Computed values

Crystal	Symmetry	Functional	Remark	Formation energy [eV/atom]
V₂TiReS₈	Pm	BEEF-vdW	doubtful: it includes the strain energy of another functional's geometry	-0.90
CaHfPb2O6	F-43m	r²SCAN+rVV10	-	-2.26
InSnTe₂	P4/mmm	DFT (LDA)	doubtful: it includes the strain energy of another functional's geometry	-0.26
KTaO₂	R3m	RPA@r²SCAN	doubtful: it includes the strain energy of another functional's geometry	-2.25
NaBiTi2O6	P4mm	DFT-r2SCAN	-	-2.64
BaPb₂Te₃	P-3m1	DFT-r2SCAN	-	-1.02
Ca2AlNbO6	C2/m	SevenNet-0 (machine-learned potential)	-	-2.98
InBSbAs	Pmm2	PET-OMat-S (machine-learned potential)	-	0.30
VCr2InB4	Pmmm	DFT-r2SCAN	-	-0.35
Zr₂Pt₃	I4/mmm	PET-MAD-S 1.6 (machine-learned potential)	-	-1.12
Ge₃PO₄F₃	R3	r²SCAN+rVV10	-	-2.05
BiSF	P3m1	HSE06+D3(BJ)	doubtful: it includes the strain energy of another functional's geometry	-1.30